{"compound": "Si: silicon with 2 Pd and 1 H added, in charge state −1, structure 857d51", "method": "PBEsol", "energy relative to the initial configuration [eV]": -0.35}